PBEsol predicts that RbAuF6 [R-3m] has a volume of 16.9 Å³ per atom.
PBEsol gives the Pd-Au-Ag-In compound PdAuAgIn [I$\bar{4}$m2] (biaxially strained by -2.4% in the (100) plane) a volume of 16.7 Å³ per atom.
HISS gives Zr6GaSi [Pm-3] a volume of 20.5 Å³ per atom.
vdW-DF3-opt2 gives Cd$_{2}$Sn$_{3}$O$_{8}$ (cadmium tin oxide) [C2/m] (6 GPa) a volume of 13.1 Å³ per atom.
r²SCAN predicts that AgGeP [R3m] has a volume of 22.1 Å³ per atom.
r²SCAN gives CuAl2-type In$_{2}$Cu a volume of 19.5 Å³ per atom.
HSE06 gives MgHgSe$_{2}$ (magnesium mercury selenide) [P3m1] a volume of 27.9 Å³ per atom.
PET-MAD-S 1.6+D3(BJ) (machine-learned potential) gives TeAsCl [P6$_{3}$mc] a volume of 26.7 Å³ per atom.
HSE06 gives Sn$_{3}$Hg$_{2}$PbS$_{6}$ (tin mercury lead sulfide) [P$\bar{3}$1m] a volume of 24.4 Å³ per atom.
r²SCAN predicts that Ga$_{2}$Al$_{4}$N$_{3}$As$_{3}$ [P3m1] has a volume of 16.2 Å³ per atom.
BLYP gives Al$_{5}$P$_{3}$AsSb [R3m] a volume of 24.0 Å³ per atom.
rVV10 predicts that In$_{3}$AlSe$_{6}$ (indium aluminum selenide) [Cm] has a volume of 27.1 Å³ per atom.
PBEsol predicts that Sr$_{2}$GeSiN$_{4}$ [I$\bar{4}$] has a volume of 13.6 Å³ per atom.
HSE06 predicts that Zn$_{2}$Pb$_{2}$SeS$_{3}$ [Pm] has a volume of 25.1 Å³ per atom.
SOGGA predicts that CuTlTe2 [I-42d] has a volume of 30.2 Å³ per atom.
PET-MAD-S 1.6 (machine-learned potential) gives ScGa2AlN4 [Cmmm] a volume of 9.6 Å³ per atom.
PBEsol+D3(BJ) predicts that Mg$_{5}$SeTe$_{4}$ [I$\bar{4}$m2] has a volume of 31.3 Å³ per atom.
MACE-MPA-0+D3(BJ) (machine-learned potential) gives MgZnHfTiN$_{4}$ [P2/m] a volume of 10.3 Å³ per atom.
SevenNet-0 (machine-learned potential) predicts that AgInGa4Te3SSe4 [Cm] has a volume of 28.4 Å³ per atom.
r²SCAN gives the Fe-Co-Ni compound Fe$_{6}$Co$_{3}$Ni [Amm2] a volume of 11.4 Å³ per atom.
MACE-MPA-0 (machine-learned potential) predicts that BaSrHgSb$_{2}$ (barium strontium mercury antimonide) [Cmc2$_{1}$] has a volume of 35.9 Å³ per atom.
PET-OMat-S (machine-learned potential) gives Ag2CuRu [I-4m2] a volume of 15.4 Å³ per atom.
PBEsol gives ScAg$_{2}$InO$_{4}$ (scandium silver indium oxide) [P$\bar{3}$m1] a volume of 14.1 Å³ per atom.
EAM (force field) predicts that Co2FeCu7 [Pm] has a volume of 11.7 Å³ per atom.